First-principles data

Fe2Pt2Cu3 (space group C2/m) by DFT (r2SCAN) → average QTAIM atomic volume of Fe 10.5 Å3, average QTAIM atomic volume of Pt 18.2 Å3, average QTAIM atomic volume of Cu 11.1 Å3
La10In3As3 (space group P-62m) by DFT (r2SCAN) → average QTAIM atomic volume of La 28.2 Å3, average QTAIM atomic volume of In 39.6 Å3, average QTAIM atomic volume of As 34.7 Å3
Zr2Ni3CuAl2 (space group P3m1) by DFT (r2SCAN) → average QTAIM atomic volume of Zr 13.7 Å3, average QTAIM atomic volume of Ni 18.5 Å3, average QTAIM atomic volume of Cu 17.5 Å3, average QTAIM atomic volume of Al 8.4 Å3
CaCuAl (space group Pnma) by DFT (r2SCAN) → average QTAIM atomic volume of Ca 14.2 Å3, average QTAIM atomic volume of Cu 26.3 Å3, average QTAIM atomic volume of Al 18.7 Å3
Rb2SrCaF6 (space group P21/c) by DFT (r2SCAN) → average QTAIM atomic volume of Rb 26.4 Å3, average QTAIM atomic volume of Sr 16.7 Å3, average QTAIM atomic volume of Ca 11.5 Å3, average QTAIM atomic volume of F 17.8 Å3
VRhPt (space group Cmcm) by DFT (r2SCAN) → average QTAIM atomic volume of V 9.2 Å3, average QTAIM atomic volume of Rh 14.8 Å3, average QTAIM atomic volume of Pt 17.6 Å3
MgPdTe (space group Pnma) by DFT (r2SCAN) → average QTAIM atomic volume of Mg 6.5 Å3, average QTAIM atomic volume of Pd 22.1 Å3, average QTAIM atomic volume of Te 35.5 Å3
Tl2InCrCl6 (space group R-3) by r2SCAN+U+rVV10 → average QTAIM atomic volume of Tl 32.3 Å3, average QTAIM atomic volume of In 27.1 Å3, average QTAIM atomic volume of Cr 9.2 Å3, average QTAIM atomic volume of Cl 28.7 Å3
K6AtCl5 (space group C2/m) by r2SCAN+rVV10 → average QTAIM atomic volume of K 21.9 Å3, average QTAIM atomic volume of At 60.2 Å3, average QTAIM atomic volume of Cl 40.5 Å3
Eu5Ta4O15 (space group P-3m1) by DFT (r2SCAN) → average QTAIM atomic volume of Eu 17.4 Å3, average QTAIM atomic volume of Ta 9.0 Å3, average QTAIM atomic volume of O 12.8 Å3
Mn2Co2NiPtAl2 (space group P-4m2) by DFT (r2SCAN) → average QTAIM atomic volume of Mn 10.5 Å3, average QTAIM atomic volume of Co 14.3 Å3, average QTAIM atomic volume of Ni 16.0 Å3, average QTAIM atomic volume of Pt 23.0 Å3, average QTAIM atomic volume of Al 5.8 Å3
Au2InSnBi (space group C2/m) by r2SCAN+rVV10 → average QTAIM atomic volume of Au 25.1 Å3, average QTAIM atomic volume of In 20.9 Å3, average QTAIM atomic volume of Sn 23.7 Å3, average QTAIM atomic volume of Bi 29.2 Å3
K2EuSi4O10 (space group P-1) by DFT (r2SCAN) → average QTAIM atomic volume of K 21.1 Å3, average QTAIM atomic volume of Eu 21.6 Å3, average QTAIM atomic volume of Si 2.8 Å3, average QTAIM atomic volume of O 18.8 Å3
CoSc2IO8 (space group Cmmm) by DFT (r2SCAN) → average QTAIM atomic volume of Co 8.5 Å3, average QTAIM atomic volume of Sc 8.4 Å3, average QTAIM atomic volume of I 8.3 Å3, average QTAIM atomic volume of O 12.9 Å3
Y5BiSe4 (space group C2/m) by r2SCAN+rVV10 → average QTAIM atomic volume of Y 16.4 Å3, average QTAIM atomic volume of Bi 40.3 Å3, average QTAIM atomic volume of Se 32.1 Å3
LiPdCl4 (space group P-1) by r2SCAN+rVV10 → average QTAIM atomic volume of Li 3.5 Å3, average QTAIM atomic volume of Pd 13.9 Å3, average QTAIM atomic volume of Cl 27.0 Å3
Sc4RhZn3 (space group Pmmm) by DFT (r2SCAN) → average QTAIM atomic volume of Sc 11.7 Å3, average QTAIM atomic volume of Rh 26.8 Å3, average QTAIM atomic volume of Zn 23.4 Å3
La3ReO6Cl3 (space group P63/m) by DFT (r2SCAN) → average QTAIM atomic volume of La 17.9 Å3, average QTAIM atomic volume of Re 9.9 Å3, average QTAIM atomic volume of O 11.9 Å3, average QTAIM atomic volume of Cl 25.0 Å3
WFe4Rh (space group F-43m) by DFT (r2SCAN) → average QTAIM atomic volume of W 15.6 Å3, average QTAIM atomic volume of Fe 10.7 Å3, average QTAIM atomic volume of Rh 16.3 Å3
Ca(NH3)2Cl2 (space group Imma) by r2SCAN+rVV10 → average QTAIM atomic volume of Ca 12.9 Å3, average QTAIM atomic volume of N 18.4 Å3, average QTAIM atomic volume of H 4.0 Å3, average QTAIM atomic volume of Cl 34.4 Å3
BaCoZnP (space group P4/nmm) by r2SCAN+rVV10 → average QTAIM atomic volume of Ba 27.8 Å3, average QTAIM atomic volume of Co 11.6 Å3, average QTAIM atomic volume of Zn 25.8 Å3, average QTAIM atomic volume of P 20.6 Å3
RbHgPdCl5 (space group C2/c) by r2SCAN+rVV10 → average QTAIM atomic volume of Rb 27.6 Å3, average QTAIM atomic volume of Hg 24.9 Å3, average QTAIM atomic volume of Pd 17.6 Å3, average QTAIM atomic volume of Cl 30.5 Å3
RbHgTlTe (space group F-43m) by r2SCAN+rVV10 → average QTAIM atomic volume of Rb 25.6 Å3, average QTAIM atomic volume of Hg 35.1 Å3, average QTAIM atomic volume of Tl 32.0 Å3, average QTAIM atomic volume of Te 45.6 Å3
Tl2CaF8 (space group C2/m) by DFT (r2SCAN) → average QTAIM atomic volume of Tl 14.6 Å3, average QTAIM atomic volume of Ca 12.2 Å3, average QTAIM atomic volume of F 16.1 Å3